DFT results

| Compound | Method | Remark | Result |
|---|---|---|---|
| Nb5B6(010)/MgGeP2(110) | r²SCAN+rVV10 | this method failed a lab check: work of separation | work of separation 3.38 J/m² |
| Zn2PN3(100)/AlPO4(10-10) | r²SCAN+rVV10 | - | shortest distance across 1.91 Å |
| I-42d AgInSe2(103) on I-42d AgAlTe2(103), fit 3 | HSE06 | not checked against measurements | valence offset (film less substrate) -0.35 eV; conduction offset (film less substrate) -1.43 eV |
| YPt2 on CdSe(0001) | r²SCAN with HSE06 band edges | this method failed its lab check | electron barrier -0.44 eV; hole barrier 1.85 eV |
| Ir(111) coating on Zr-terminated SrZrO3(101) | r²SCAN+rVV10 | - | spacing 2.15 Å |
| RuAl(110)/cubic CdS(110) | r²SCAN+rVV10 | this method failed a lab check: work of separation | work of separation 1.82 J/m² |
| BaTiO3/Ba0.5Sr0.5HfO3 on Ba0.5Ca0.5HfO3(001) | a dielectric-dependent hybrid + SOC | - | hole barrier from the first layer into the second 0.833 eV; calculated first layer's gap 3.048 eV; calculated second layer's gap 6.009 eV |
| Au(111)/ML TiS3 | r²SCAN+rVV10 | - | unrelaxed work of separation 0.651 J/m²; spacing 2.809 Å; work function of the contact 5.279 eV; change of vacuum level on adding the sheet -0.284 eV |
| Pt3Si–6H-SiC(000-1) interface | r²SCAN with HSE06 band edges | this method failed its lab check | electron barrier 0.70 eV; hole barrier 2.21 eV |
| Pnma HfSi(210) on Fm-3m ScB12(100) | r²SCAN+rVV10 | - | work of separation 3.39 J/m²; shortest distance across 2.01 Å; contact potential -0.88 eV |
| ScIn3–AlAs(110) interface | r²SCAN with HSE06 band edges | this method failed its lab check | electron barrier 0.77 eV; hole barrier 1.22 eV |
| Pd2Si–CdTe(110) interface | r²SCAN with HSE06 band edges | this method failed a lab check: a barrier's change between two contacts on one III–V crystal; this method failed a lab check: a barrier's change between two nitrides or other such compounds on Si or Ge | electron barrier 0.29 eV; hole barrier 0.96 eV |
| amorphous Al2O3/largely disordered Zr3Cr interface, with 7 O/nm² at the interface | r2SCAN | a learned potential made the glass | work function of the parted electrode 3.287 eV |
| ZrMo2(111)/TiS2(0001) | r²SCAN+rVV10 | - | shortest distance across 2.40 Å; interface dipole -2.22 eV |
| amorphous Si0.6Nb0.4O2.2 on GaN | r2SCAN | a learned potential made the glass | insulator density 2.787 g/cm³; insulator's optical permittivity 2.722 |
| Ba2CaWO6(110)/InN(11-20) | r²SCAN+rVV10 | - | work of separation 1.86 J/m²; shortest distance across 2.12 Å; interface dipole -2.72 eV |